{"compound": "Zn₂Cu₂Ca", "space_group": "I4/mmm, No. 139", "method": "r²SCAN", "per-atom electron population of the occupied Cu(3d) states": 9.8, "occupied Cu 3d band centre relative to EF [eV]": -3.19, "per-atom electron population of the occupied Zn(3d) states": 10, "occupied Zn 3d band centre relative to EF [eV]": -7.45}
{"compound": "C₂₄H₃₀O₁₈P₆Tb₂", "space_group": "P1̄, No. 2", "method": "r²SCAN+rVV10", "per-atom electron population of the occupied P(3p) states": 1.3, "barycentre of the filled part of the P 3p band referenced to the valence band edge Ev [eV]": -6.00, "per-atom electron population of the occupied O(2p) states": 5.0, "barycentre of the filled part of the O 2p band referenced to the valence band edge Ev [eV]": -3.79}
{"compound": "FeCoSbO₆", "space_group": "P3̄1c, No. 163", "method": "r²SCAN+U", "per-atom electron population of the occupied Sb(5p) states": 1.0, "barycentre of the filled part of the Sb 5p band referenced to the valence band edge Ev [eV]": -4.91, "per-atom electron population of the occupied O(2p) states": 5.0, "barycentre of the filled part of the O 2p band referenced to the valence band edge Ev [eV]": -2.94}
{"compound": "ZnCo₆Zr₅", "space_group": "Immm, No. 71", "method": "r²SCAN", "per-atom electron population of the occupied Zr(4d) states": 3.2, "occupied Zr 4d band centre relative to EF [eV]": -2.46, "per-atom electron population of the occupied Co(3d) states": 7.8, "occupied Co 3d band centre relative to EF [eV]": -2.20, "per-atom electron population of the occupied Zn(3d) states": 10, "occupied Zn 3d band centre relative to EF [eV]": -6.98}
{"compound": "Mg4PtSi2", "space_group": "R-3m", "method": "r²SCAN", "per-atom electron population of the occupied Pt(5d) states": 9.3, "occupied Pt 5d band centre relative to EF [eV]": -3.65, "per-atom electron population of the occupied Si(3p) states": 4.2, "occupied Si 3p band centre relative to EF [eV]": -2.49}
{"compound": "Ni₉ScY₂", "space_group": "R3̄m, No. 166", "method": "r²SCAN", "per-atom electron population of the occupied Y(4d) states": 2.4, "occupied Y 4d band centre relative to EF [eV]": -2.64, "per-atom electron population of the occupied Sc(3d) states": 1.8, "occupied Sc 3d band centre relative to EF [eV]": -2.41, "per-atom electron population of the occupied Ni(3d) states": 8.8, "occupied Ni 3d band centre relative to EF [eV]": -2.04}
{"compound": "AmClF", "space_group": "P4/nmm, No. 129", "method": "r²SCAN", "per-atom electron population of the occupied Am(6d) states": 0.8, "barycentre of the filled part of the Am 6d band referenced to the valence band edge Ev [eV]": -6.72, "per-atom electron population of the occupied Am(5f) states": 7.0, "barycentre of the filled part of the Am 5f band referenced to the valence band edge Ev [eV]": -0.15, "per-atom electron population of the occupied Cl(3p) states": 5.3, "barycentre of the filled part of the Cl 3p band referenced to the valence band edge Ev [eV]": -5.75}
{"compound": "C12H9AuCl3N3", "space_group": "P-1", "method": "r²SCAN+rVV10", "per-atom electron population of the occupied H(1s) states": 0.7, "barycentre of the filled part of the H 1s band referenced to the valence band edge Ev [eV]": -6.30, "per-atom electron population of the occupied Cl(3p) states": 5.5, "barycentre of the filled part of the Cl 3p band referenced to the valence band edge Ev [eV]": -2.13}
{"compound": "Zr13In3", "space_group": "Amm2", "method": "r²SCAN", "per-atom electron population of the occupied Zr(4d) states": 3.1, "occupied Zr 4d band centre relative to EF [eV]": -1.32, "per-atom electron population of the occupied In(5s) states": 1.1, "occupied In 5s band centre relative to EF [eV]": -6.05, "per-atom electron population of the occupied In(5p) states": 2.4, "occupied In 5p band centre relative to EF [eV]": -2.26}
{"compound": "YAs₃O₉", "space_group": "Cc, No. 9", "method": "r²SCAN", "per-atom electron population of the occupied O(2p) states": 4.9, "barycentre of the filled part of the O 2p band referenced to the valence band edge Ev [eV]": -2.08}
{"compound": "CrV₆Ge", "space_group": "Amm2, No. 38", "method": "r²SCAN", "per-atom electron population of the occupied V(3d) states": 4.0, "occupied V 3d band centre relative to EF [eV]": -1.44, "per-atom electron population of the occupied Cr(3d) states": 5.2, "occupied Cr 3d band centre relative to EF [eV]": -1.53, "per-atom electron population of the occupied Ge(4s) states": 1.3, "occupied Ge 4s band centre relative to EF [eV]": -9.72}
{"compound": "Ag₂TlIF₂", "space_group": "P2₁/m, No. 11", "method": "r²SCAN", "per-atom electron population of the occupied Tl(6s) states": 1.7, "barycentre of the filled part of the Tl 6s band referenced to the valence band edge Ev [eV]": -3.76, "per-atom electron population of the occupied Tl(6p) states": 0.7, "barycentre of the filled part of the Tl 6p band referenced to the valence band edge Ev [eV]": -3.28, "per-atom electron population of the occupied Ag(4d) states": 9.9, "barycentre of the filled part of the Ag 4d band referenced to the valence band edge Ev [eV]": -2.83}
{"compound": "AuMg₃Sc₄", "space_group": "P4/mmm, No. 123", "method": "r²SCAN", "per-atom electron population of the occupied Sc(3d) states": 2.0, "occupied Sc 3d band centre relative to EF [eV]": -1.16, "per-atom electron population of the occupied Au(5d) states": 9.6, "occupied Au 5d band centre relative to EF [eV]": -5.22}
{"compound": "PdMgLaGe₂", "space_group": "I4̄m2, No. 119", "method": "r²SCAN", "per-atom electron population of the occupied Ge(4s) states": 1.4, "occupied Ge 4s band centre relative to EF [eV]": -8.90, "per-atom electron population of the occupied Ge(4p) states": 3.2, "occupied Ge 4p band centre relative to EF [eV]": -2.84}
{"compound": "TiCu₂K₂Te₄", "space_group": "C222, No. 21", "method": "r²SCAN+rVV10", "per-atom electron population of the occupied K(3p) states": 6.0, "barycentre of the filled part of the K 3p band referenced to the valence band edge Ev [eV]": -14.61, "per-atom electron population of the occupied Cu(3d) states": 9.8, "barycentre of the filled part of the Cu 3d band referenced to the valence band edge Ev [eV]": -2.45, "per-atom electron population of the occupied Ti(3d) states": 2.9, "barycentre of the filled part of the Ti 3d band referenced to the valence band edge Ev [eV]": -2.03}
{"compound": "Mn3Nb(PO4)6", "space_group": "R3", "method": "r²SCAN+U", "per-atom electron population of the occupied O(2p) states": 4.9, "occupied O 2p band centre relative to EF [eV]": -2.93}
{"compound": "Mg2Ir3Sn2", "space_group": "R-3m", "method": "r²SCAN", "per-atom electron population of the occupied Ir(5d) states": 8.4, "occupied Ir 5d band centre relative to EF [eV]": -2.58, "per-atom electron population of the occupied Sn(5s) states": 1.4, "occupied Sn 5s band centre relative to EF [eV]": -8.39, "per-atom electron population of the occupied Sn(5p) states": 2.9, "occupied Sn 5p band centre relative to EF [eV]": -4.08}
{"compound": "MnTl₂Cl₆", "space_group": "Fm3̄m, No. 225", "method": "r²SCAN+U+rVV10", "per-atom electron population of the occupied Tl(6s) states": 2.0, "barycentre of the filled part of the Tl 6s band referenced to the valence band edge Ev [eV]": -2.54, "per-atom electron population of the occupied Tl(6p) states": 0.7, "per-atom electron population of the occupied Mn(3d) states": 5.0, "barycentre of the filled part of the Mn 3d band referenced to the valence band edge Ev [eV]": -4.07, "per-atom electron population of the occupied Cl(3p) states": 5.4}
{"compound": "ordered CaCu₂As₁.₅P₀.₅", "space_group": "P4̄m2, No. 115", "method": "r²SCAN", "per-atom electron population of the occupied P(3p) states": 4.0, "occupied P 3p band centre relative to EF [eV]": -4.01}
{"compound": "MnCu₂GeTe₂S₂", "space_group": "Fmm2, No. 42", "method": "r²SCAN", "per-atom electron population of the occupied Ge(4p) states": 2.3, "per-atom electron population of the occupied Te(5s) states": 1.8, "barycentre of the filled part of the Te 5s band referenced to the valence band edge Ev [eV]": -11.71, "per-atom electron population of the occupied Te(5p) states": 4.6, "barycentre of the filled part of the Te 5p band referenced to the valence band edge Ev [eV]": -3.22, "per-atom electron population of the occupied S(3p) states": 4.8}
{"compound": "PdScGe", "space_group": "P6̄2m, No. 189", "method": "r²SCAN", "per-atom electron population of the occupied Sc(3d) states": 1.8, "occupied Sc 3d band centre relative to EF [eV]": -2.12, "per-atom electron population of the occupied Pd(4d) states": 9.2, "occupied Pd 4d band centre relative to EF [eV]": -3.63, "per-atom electron population of the occupied Ge(4s) states": 1.4, "occupied Ge 4s band centre relative to EF [eV]": -9.10}
{"compound": "Zr2Cr4Zn3C3", "space_group": "C2/c", "method": "r²SCAN", "per-atom electron population of the occupied C(2p) states": 3.3, "occupied C 2p band centre relative to EF [eV]": -4.27}
{"compound": "HfCoNiGa", "space_group": "F-43m", "method": "r²SCAN", "per-atom electron population of the occupied Ga(4s) states": 1.1, "occupied Ga 4s band centre relative to EF [eV]": -7.72, "per-atom electron population of the occupied Ga(4p) states": 2.7, "occupied Ga 4p band centre relative to EF [eV]": -3.62}
{"compound": "InPd₉Y₂", "space_group": "P4/mmm, No. 123", "method": "r²SCAN", "per-atom electron population of the occupied In(5p) states": 1.8, "occupied In 5p band centre relative to EF [eV]": -3.68}
{"compound": "AuCu₃Ba₂", "space_group": "Fmmm, No. 69", "method": "r²SCAN", "per-atom electron population of the occupied Ba(5p) states": 6.0, "occupied Ba 5p band centre relative to EF [eV]": -13.97, "per-atom electron population of the occupied Cu(3d) states": 9.9, "occupied Cu 3d band centre relative to EF [eV]": -2.83, "per-atom electron population of the occupied Au(5d) states": 9.8, "occupied Au 5d band centre relative to EF [eV]": -4.91}
{"compound": "ordered BaIn₃.₅Ga₀.₅", "space_group": "P4̄m2, No. 115", "method": "r²SCAN", "per-atom electron population of the occupied Ba(5p) states": 6.0, "occupied Ba 5p band centre relative to EF [eV]": -14.31, "per-atom electron population of the occupied In(5s) states": 1.1, "occupied In 5s band centre relative to EF [eV]": -5.80, "per-atom electron population of the occupied In(5p) states": 2.3, "occupied In 5p band centre relative to EF [eV]": -2.92}
{"compound": "Hg₂Rb₃F₉", "space_group": "P3̄m1, No. 164", "method": "r²SCAN", "per-atom electron population of the occupied Rb(4p) states": 6.0, "barycentre of the filled part of the Rb 4p band referenced to the valence band edge Ev [eV]": -8.11, "per-atom electron population of the occupied Hg(5d) states": 9.6, "barycentre of the filled part of the Hg 5d band referenced to the valence band edge Ev [eV]": -5.26, "per-atom electron population of the occupied F(2p) states": 5.7, "barycentre of the filled part of the F 2p band referenced to the valence band edge Ev [eV]": -2.39}
{"compound": "Co₃MnSi₄", "space_group": "R3, No. 146", "method": "r²SCAN", "per-atom electron population of the occupied Mn(3d) states": 6.3, "occupied Mn 3d band centre relative to EF [eV]": -1.84, "per-atom electron population of the occupied Co(3d) states": 8.0, "occupied Co 3d band centre relative to EF [eV]": -2.46, "per-atom electron population of the occupied Si(3p) states": 2.8, "occupied Si 3p band centre relative to EF [eV]": -5.24}
{"compound": "Mo₂LaO₆", "space_group": "P2₁, No. 4", "method": "r²SCAN+U", "per-atom electron population of the occupied La(5d) states": 1.0, "barycentre of the filled part of the La 5d band referenced to the valence band edge Ev [eV]": -4.31, "per-atom electron population of the occupied La(4f) states": 0.2, "barycentre of the filled part of the La 4f band referenced to the valence band edge Ev [eV]": -3.20, "per-atom electron population of the occupied Mo(4d) states": 3.6, "barycentre of the filled part of the Mo 4d band referenced to the valence band edge Ev [eV]": -4.24}
{"compound": "CePdIn5", "space_group": "P4/mmm", "method": "r²SCAN", "per-atom electron population of the occupied In(5s) states": 1.1, "occupied In 5s band centre relative to EF [eV]": -5.62, "per-atom electron population of the occupied In(5p) states": 1.9, "occupied In 5p band centre relative to EF [eV]": -3.09}
{"compound": "LiFeSe₂O₆", "space_group": "I4̄2d, No. 122", "method": "r²SCAN+U", "per-atom electron population of the occupied Fe(3d) states": 5.6, "barycentre of the filled part of the Fe 3d band referenced to the valence band edge Ev [eV]": -5.53, "per-atom electron population of the occupied Se(4p) states": 2.1, "barycentre of the filled part of the Se 4p band referenced to the valence band edge Ev [eV]": -4.57, "per-atom electron population of the occupied O(2p) states": 5.0, "barycentre of the filled part of the O 2p band referenced to the valence band edge Ev [eV]": -2.52}
{"compound": "Al₂Cu₄Sr", "space_group": "I4/mcm, No. 140", "method": "r²SCAN", "per-atom electron population of the occupied Cu(3d) states": 9.8, "occupied Cu 3d band centre relative to EF [eV]": -3.33, "per-atom electron population of the occupied Al(3p) states": 2.8, "occupied Al 3p band centre relative to EF [eV]": -2.80}